Formula & Space group & Functional & Result \\
\hline
Ca$_{2}$LuI$_{6}$ & P2/m & r2SCAN+rVV10 & site magnetic moment (max.) 0.38 μ_B; saturation magnetisation μ_0M_s 0.00 T; magnetic energy difference ΔE = E$_{other}$ − E$_{FM}$ (lowest-energy other order) -15 meV per magnetic atom \\
Ni$_{20}$Be$_{3}$B$_{6}$ & Fm$\bar{3}$m & r2SCAN & crystal density 7.81 g/cm3; energy above the convex hull of competing phases 33 meV/atom; cohesive energy (E$_{coh}$) 5.14 eV/atom; Fermi-level density of states 0.42 per eV per atom \\